First-principles data

Sr₃HfMn₂O₉ (P4/mmm, no. 123) / LAK (remark: not the ground state) / magnetic moment per atom: 0.41 μ_B/atom
Bi₂RuFeO₆ (R3, no. 146) / MACE-MPA-0 (machine-learned potential) / mean atomic volume: 13.0 Å^3/atom
VMoSSe3 (P3m1) / rev-vdW-DF2 / density of electronic states g(E) within roughly 0.2 eV on either side of the Fermi level: 0.255 states/eV per atom / spin polarization near the Fermi level: -20.18 % / max. atomic spin moment ms: 0.818 μB
ordered In₀.₄Al₀.₆P₀.₄As₀.₆ (R3m, no. 160), pressurized to 8 GPa / r²SCAN / relative change in volume ΔV/V0: -8.691 %
NbW₃S₇Se (Pm, no. 6), +1% equibiaxial strain in (001) / GFN1-xTB (tight binding) (remark: doubtful: the average over energy may be far from the value at the Fermi level itself, and can even change the other way) / density of electronic states g(E) within roughly 0.4 eV on either side of the Fermi level: 0.330 states/eV per atom
BaCd2PSb (P3m1) / PBE / computed energy band gap: 0.00 eV
FeNiB₂ (Pmn2₁, no. 31), uniaxial strain ε = +0.75% along [100] / PBE / elastic strain energy: 0.167 meV atom⁻¹ / σ_uniaxial (tensile > 0): 1.820 GPa
HgCdSb (F4̄3m, no. 216) / LDA / density of electronic states g(E) within roughly 0.2 eV on either side of the Fermi level: 0.526 states/eV per atom / mean magnitude of the group velocity on the Fermi surface: 8.799 10⁵ m/s
CLYC (Cs₂LiYCl₆) / PBEsol / lowest Γ-point phonon frequency excluding acoustic modes (imaginary reported as negative): 42.26 cm^-1 / mean electronic dielectric constant ε∞: 3.073 / directionally averaged long-wavelength refractive index: 1.753 / signed birefringence (nε − nω): 0.000 [experiment: refractive index 1.81 (at 305 nm)]
CsCdI₂Br (Pmmm, no. 47) / PBEsol+D3 (remark: without LO-TO splitting) / highest-frequency Γ mode without LO–TO splitting: 166 cm^-1
cubic WO₃, uniaxial strain ε = -4.5% along [001] / PBEsol (remark: without LO-TO splitting) / highest-frequency Γ mode without LO–TO splitting: 799 cm^-1
AlB₇N₆P₂ (Cm, no. 8), pressurized to 3 GPa / PBE+D3(BJ) / longest center-to-vertex distance in the Al coordination polyhedron: 1.744 angstrom / relative change in volume ΔV/V0: -7.553 %